Mo(PF$_{3}$)$_{6}$ adsorbed on H-precovered Mo(110) with 4.6 H atoms per nm², surface cell area 1.75 nm²
functional: RPBE//rev-vdW-DF2
remark: the same calculation in rev-vdW-DF2 missed its lab check on clean surfaces; a ligand is bound by another atom than usual; it binds differently on the clean surface
change in adsorption energy relative to the clean surface (positive = weaker binding): 0.30 eV

CH$_{3}$CH(CH$_{3}$)OH on Me-amd-precovered Ru(0001) (3.1 Me-amd/nm²), 1.59 nm² cell, Me-amd: N,N'-dimethylacetamidinate
functional: r2SCAN+rVV10//rev-vdW-DF2
remark: the same calculation in rev-vdW-DF2 missed its lab check on clean surfaces; the clean surface's cell may differ in width; it binds differently on the clean surface
change in adsorption energy relative to the clean surface (positive = weaker binding): 0.64 eV

C2H5 adsorbed on Rh(111) precovered with 1.3 hfac per nm², 1.57 nm² cell, hfac: hexafluoroacetylacetonate
functional: r2SCAN+rVV10//rev-vdW-DF2
remark: the same calculation in rev-vdW-DF2 missed its lab check on clean surfaces; the slab's lower magnetic state isn't used; the clean surface's cell may differ in width
change in adsorption energy relative to the clean surface (positive = weaker binding): -0.18 eV

BH$_{2}$ adsorbed on Ir(111) precovered with 1.9 hfac per nm², 1.61 nm² cell, hfac: hexafluoroacetylacetonate
functional: rev-vdW-DF2
remark: this method missed its lab check on clean surfaces; the clean surface's cell may differ in width
change in adsorption energy relative to the clean surface (positive = weaker binding): 0.09 eV

atomic Cl adsorbed on Co/Si-terminated CoSi(100) precovered with 1.9 (EtCp) per nm², 1.56 nm² cell
functional: rev-vdW-DF2
remark: this method missed its lab check on clean surfaces; the clean surface's cell may differ in width
change in adsorption energy relative to the clean surface (positive = weaker binding): -0.12 eV